Simulation summary

DD-r²SCANH predicts that Sr3Ga2O6 in I4/mmm has a theoretical E_g (direct) of 4.746 eV.

DFT-LDA predicts that AsSeCl in P3m1 (pressure: 4 GPa) has a V/N of 21 A^3/atom.

GGA-PBEsol gives In2Ga2BSb5 in I-4m2 a bulk modulus B_0 of 53 GPa.

GFN1-xTB (tight binding) gives wurtzite gallium(III) phosphide in P63mc an energy difference ΔE with respect to the zincblende phase of 7.70 meV atom⁻¹.

r2SCAN meta-GGA predicts that AgCdVSO3 in P1 has a Debye temperature from elastic constants of 181.5 K.

OFR2 gives YNi2Ga in P63/mmc a DOS near E_F (about ±0.2 eV) of 0.587 states/eV per atom.

HSE06 hybrid DFT predicts that ordered Mg0.25Zn0.75Se in P-43m has a theoretical band-gap energy of 2.6 eV.

BEEF-vdW predicts that SrMg7O8 in P3m1 (remark: doubtful) has a hole effective mass (harmonic mean over directions) of 7.188 m0.

HISS gives ordered Al0.6Ga0.4Sb0.4As0.6 in Cm (-1% isotropic strain within the (001) plane) a V/N of 25 A^3/atom.

BEEF-vdW predicts that CsCuClBr in Cmcm has a heat of formation of -1.3 eV/atom.

GGA-PBEsol predicts that Ti2Au in I4/mmm has a DOS near E_F (about ±0.2 eV) of 0.498 states/eV per atom, a mean Fermi speed of 3.840 10⁵ m/s, a modulus of rigidity (Hill average) of 54.68 GPa, a Young's modulus (Voigt–Reuss–Hill average) of 146.2 GPa, a C11 of 225.0 GPa and a C12 of 79.66 GPa.

HSE06 hybrid DFT predicts that Hf3ZrIr4As4 in P-43m has an average electron effective mass of 0.08 m0.

BEEF-vdW gives Y3TaSe7 in Cmcm a theoretical band-gap energy of 0.5 eV.

r²SCAN+D3(BJ) gives Cd4Br3Cl5 in Pm a theoretical band-gap energy of 3.6 eV.

SevenNet-l3i5 (machine-learned potential) gives MgIn2GeO6 in R-3 a modulus of rigidity (Hill average) of 74.42 GPa, a Young's modulus (Voigt–Reuss–Hill average) of 186.7 GPa, a C11 of 273.2 GPa, a C12 of 108.0 GPa, a C13 of 50.42 GPa and a C33 of 202.9 GPa.

DD-RSH-CAM predicts that AuI (gold monoiodide) in Cmme has a theoretical band-gap energy of 2.4 eV.